First-principles data

compound  case  method  remark  initial-state O 1s BE shift vs. the overall O mean, averaged over the 4 atoms with 2 Ga and 1 Zn nearest neighbors [eV]  initial-state O 1s BE shift vs. the overall O mean, averaged over the 6 atoms with 1 Ga and 2 Zn nearest neighbors [eV]  initial-state O 1s BE shift vs. the overall O mean, averaged over the 3 atoms with 1 Ga and 3 Zn nearest neighbors [eV]  initial-state O 1s BE shift vs. the overall O mean, averaged over the 12 atoms with 2 In and 1 Ga nearest neighbors [eV]  mean initial-state ΔE_B(O 1s) of the 7 atoms bonded to 2 In, 1 Ga and 1 Zn (vs. mean of all O) [eV]  initial-state O 1s BE shift vs. the overall O mean, averaged over the 3 atoms with 2 In and 1 Zn nearest neighbors [eV]
a-InGaZnO4 (cooling rate 3 K/ps)  96 O atoms, defect-free quenched configuration #2  r²SCAN  not checked against measurements; a learned potential made the glass  -0.11  -0.16  0.46  -0.20  -0.07  -0.39